First-principles data

formula	space group	case	functional	remark	result
orthorhombic In₂AlN₃	Cmc2₁, no. 36	electrons in the conduction band	HSE06 + spin-orbit coupling	-	Seebeck coefficient at 900 K and a carrier concentration of 1e+18 cm⁻³ -422 uV/K; Seebeck coefficient at 900 K and a carrier concentration of 1e+19 cm⁻³ -231 uV/K; Seebeck coefficient at 900 K and a carrier concentration of 1e+20 cm⁻³ -84 uV/K
orthorhombic Cu₂SnO₃	Imm2, no. 44	holes in the valence band	r²SCAN + spin-orbit coupling	The undoped crystal's own electrons and holes change the coefficient by 10 μV/K or more up to 10²¹ per cm³ at 300 K, up to 10²¹ at 600 K and up to 10²¹ at 900 K, and the second set's often at heavier doping and lower temperature too. Those values, of which some even have their sign reversed, hang on the overlap, and on giving electrons and holes the same relaxation time. r2SCAN can close a real gap. HSE06 gives these bands no gap	Seebeck coefficient at 900 K and a carrier concentration of 1e+18 cm⁻³ -26 uV/K; Seebeck coefficient at 900 K and a carrier concentration of 1e+19 cm⁻³ -25 uV/K; Seebeck coefficient at 900 K and a carrier concentration of 1e+20 cm⁻³ -21 uV/K; Seebeck coefficient at 900 K and a carrier concentration of 1e+21 cm⁻³ 20 uV/K
orthorhombic Ca₂PN₃	Cmce, no. 64	holes in the valence band	HSE06 + spin-orbit coupling	-	Seebeck coefficient at 900 K and a carrier concentration of 1e+18 cm⁻³ 699 uV/K; Seebeck coefficient at 900 K and a carrier concentration of 1e+19 cm⁻³ 501 uV/K; Seebeck coefficient at 900 K and a carrier concentration of 1e+20 cm⁻³ 304 uV/K; Seebeck coefficient at 900 K and a carrier concentration of 1e+21 cm⁻³ 120 uV/K
laffittite (AgHgAsS₃)	-	electrons in the conduction band	r²SCAN + spin-orbit coupling	-	Seebeck coefficient at 900 K and a carrier concentration of 1e+18 cm⁻³ -586 uV/K; Seebeck coefficient at 900 K and a carrier concentration of 1e+19 cm⁻³ -389 uV/K; Seebeck coefficient at 900 K and a carrier concentration of 1e+20 cm⁻³ -201 uV/K; Seebeck coefficient at 900 K and a carrier concentration of 1e+21 cm⁻³ -81 uV/K
monoclinic Tl₃BSe₃	P2₁/m, no. 11	holes in the valence band	r²SCAN + spin-orbit coupling	The undoped crystal's own electrons and holes change the coefficient by 10 μV/K or more up to 10¹⁸ per cm³ at 900 K, and the second set's often at heavier doping and lower temperature too. Those values hang on the gap, and on giving electrons and holes the same relaxation time. r2SCAN usually makes a gap too narrow. HSE06 gives these bands a gap of 1.10 eV	Seebeck coefficient at 900 K and a carrier concentration of 1e+18 cm⁻³ 452 uV/K; Seebeck coefficient at 900 K and a carrier concentration of 1e+19 cm⁻³ 433 uV/K; Seebeck coefficient at 900 K and a carrier concentration of 1e+20 cm⁻³ 245 uV/K; Seebeck coefficient at 900 K and a carrier concentration of 1e+21 cm⁻³ 98 uV/K
wurtzite-derived CdGeN₂	-	electrons in the conduction band	r²SCAN + spin-orbit coupling	-	Seebeck coefficient at 900 K and a carrier concentration of 1e+18 cm⁻³ -404 uV/K; Seebeck coefficient at 900 K and a carrier concentration of 1e+19 cm⁻³ -216 uV/K; Seebeck coefficient at 900 K and a carrier concentration of 1e+20 cm⁻³ -78 uV/K
pyrochlore Bi₂Sn₂O₇	-	holes in the valence band	r²SCAN + spin-orbit coupling	The holes are so heavy that they may hop rather than move in bands, which the calculation assumes	Seebeck coefficient at 900 K and a carrier concentration of 1e+18 cm⁻³ 845 uV/K; Seebeck coefficient at 900 K and a carrier concentration of 1e+19 cm⁻³ 647 uV/K; Seebeck coefficient at 900 K and a carrier concentration of 1e+20 cm⁻³ 448 uV/K; Seebeck coefficient at 900 K and a carrier concentration of 1e+21 cm⁻³ 246 uV/K
tetragonal Mg₂Ir₅B₂As	P4/mbm, no. 127	electrons in the conduction band	r²SCAN + spin-orbit coupling	The undoped crystal's own electrons and holes change the coefficient by 10 μV/K or more up to 10²¹ per cm³ at 300 K, up to 10²¹ at 600 K and up to 10²¹ at 900 K, and the second set's often at heavier doping and lower temperature too. Those values hang on the overlap, and on giving electrons and holes the same relaxation time. r2SCAN can close a real gap	Seebeck coefficient at 900 K and a carrier concentration of 1e+18 cm⁻³ -6 uV/K; Seebeck coefficient at 900 K and a carrier concentration of 1e+19 cm⁻³ -6 uV/K; Seebeck coefficient at 900 K and a carrier concentration of 1e+20 cm⁻³ -5 uV/K; Seebeck coefficient at 900 K and a carrier concentration of 1e+21 cm⁻³ -2 uV/K
monoclinic Ca₂V₂O₇	C2/m, no. 12	electrons in the conduction band	HSE06 + spin-orbit coupling	-	Seebeck coefficient at 900 K and a carrier concentration of 1e+18 cm⁻³ -814 uV/K; Seebeck coefficient at 900 K and a carrier concentration of 1e+19 cm⁻³ -616 uV/K; Seebeck coefficient at 900 K and a carrier concentration of 1e+20 cm⁻³ -418 uV/K; Seebeck coefficient at 900 K and a carrier concentration of 1e+21 cm⁻³ -222 uV/K
BaCu4S3	Cmcm	holes	r²SCAN + spin-orbit coupling	The undoped crystal's own electrons and holes change the coefficient by 10 μV/K or more up to 10¹⁸ per cm³ at 300 K, up to 10¹⁹ at 600 K and up to 10²⁰ at 900 K, and the second set's often at heavier doping and lower temperature too. Those values, of which some even have their sign reversed, hang on the gap, and on giving electrons and holes the same relaxation time. r2SCAN usually makes a gap too narrow. HSE06 gives these bands a gap of 0.88 eV	Seebeck coefficient at 900 K and a carrier concentration of 1e+18 cm⁻³ -20 uV/K; Seebeck coefficient at 900 K and a carrier concentration of 1e+19 cm⁻³ 44 uV/K; Seebeck coefficient at 900 K and a carrier concentration of 1e+20 cm⁻³ 203 uV/K; Seebeck coefficient at 900 K and a carrier concentration of 1e+21 cm⁻³ 91 uV/K
orthorhombic ordered GeSe₀.₅S₀.₅	Pmc2₁, no. 26	holes in the valence band	HSE06 + spin-orbit coupling	-	Seebeck coefficient at 900 K and a carrier concentration of 1e+18 cm⁻³ 710 uV/K; Seebeck coefficient at 900 K and a carrier concentration of 1e+19 cm⁻³ 512 uV/K; Seebeck coefficient at 900 K and a carrier concentration of 1e+20 cm⁻³ 319 uV/K; Seebeck coefficient at 900 K and a carrier concentration of 1e+21 cm⁻³ 145 uV/K
monoclinic Ca₄Te₂SeS	P2/m, no. 10	electrons in the conduction band	HSE06 + spin-orbit coupling	-	Seebeck coefficient at 900 K and a carrier concentration of 1e+18 cm⁻³ -630 uV/K; Seebeck coefficient at 900 K and a carrier concentration of 1e+19 cm⁻³ -432 uV/K; Seebeck coefficient at 900 K and a carrier concentration of 1e+20 cm⁻³ -239 uV/K; Seebeck coefficient at 900 K and a carrier concentration of 1e+21 cm⁻³ -85 uV/K